According to harmonic transition-state theory on optB88-vdW//rev-vdW-DF2, the reaction MoH2Cp2* → MoHCp2* + H* on Mo(321) precovered with 10.8 NH per nm² (A = 1.67 nm²) (remark: the same calculation in rev-vdW-DF2 missed its lab check on clean surfaces' barriers; a pose with a barely broken bond is lower; an adsorbed state may be short-lived; no saddle, as the path falls straight to the products; may be too fast, as any rise to the separated fragments isn't counted) has a log10 of the forward rate constant in s⁻¹ at 200 °C of 6.3, a log10 of the forward rate constant in s⁻¹ at 300 °C of 7.1 and a log10 of the forward rate constant in s⁻¹ at 400 °C of 7.7.
At the r2SCAN level, an ordered substitutional alloy with Y occupying 1/4 of the Al sites in AlN (space group P6₃mc) (wurtzite, charge-neutral Al₃YN₄ cell, space group P3m1, Y occupying entire (0001) planes, (101̄0)[1̄21̄0] shear with all other stress components relaxed) (remark: the cell distorts with no load, and only one orientation of that was followed; a plane has slipped, so the cell is no longer wurtzite) shows a volumetric strain at a shear strain of 21% of -0.7 % and a volumetric strain at a shear strain of 24.5% of -1.4 %.
At the r2SCAN level, Br at the coincidence interface of Cu(111) with Ru(0001) (one solute atom per 0.72 nm², matched at 13:12 surface cells, rotated by 16.1°, Ru strained by -2.7% and -2.7%) (remark: not checked against measurements; an idealized interface, with no sites tried inside the Ru) shows a min E_seg vs. substitutional solute in bulk Cu (E_seg < 0: segregation favored) of -0.43 eV.
According to HSE06 ΔSCF on r2SCAN+rVV10 geometries, a surface C atom (bonded to 3 C, and to Si of the adsorbate; 0.1 Å above the adsorbate-free surface's top heavy atom) beside reacted SiH4 (split into SiH3 (on C) and H (on C)) on symmetrically dimerized bare diamond(100)(2×1) surface (0.99 nm⁻² coverage) (remark: its lab check passed, but had no case like this; other products may be lower) has a C 1s binding energy (referenced to the vacuum level of the adsorbate-free surface, calibrated to one measured line) of 290.22 eV and a C 1s core-level shift with respect to the substrate line of -0.78 eV.
At the r2SCAN+rVV10//rev-vdW-DF2 level, the CCCHCHCHCC/Rh(100) adsorption system (remark: the same calculation in rev-vdW-DF2 missed its lab check) shows an energy of formation from CH₄(g) and H₂(g) of 7.37 eV.
According to HSE06//r2SCAN+rVV10, the removal of one surface atom as H2O(g) on α-quartz SiO2(10-10) with 7.6 vicinal silanols per nm², after adsorbing 3.1 HCl per nm² (1.31 nm² cell) (remark: not checked against measurements; an upper bound) has a removal energy at the easiest site found, with any ligands taken from the surface of 0.80 eV.
According to DD-RSH-CAM, Sb replacing Al in CuAu-I GaAlAs₂ (alloy with an ordered atomic arrangement) (remark: a charge may not be stable) has a (-1/0) thermodynamic transition level below the conduction band edge of 0.01 eV.
At the HSE06 on r2SCAN geometries level, the O atom (of those within 4 Å) whose 1s level changes most at an O vacancy holding two H (charge 0) in amorphous Ga₂O₃ (a-Ga₂O₃) (remark: such values missed their lab check; a learned potential made the glass) shows an average magnitude of C_Q = e²qQ/h for ¹⁷O across 8 sites of 5.86 MHz, a minimum magnitude of the ¹⁷O quadrupolar coupling constant C_Q over 8 sites of 4.70 MHz, a maximum magnitude of the ¹⁷O quadrupolar coupling constant C_Q over 8 sites of 6.78 MHz and a variability (1 SD) in the magnitude of the ¹⁷O QCC (C_Q) across 8 sites of 0.69 MHz.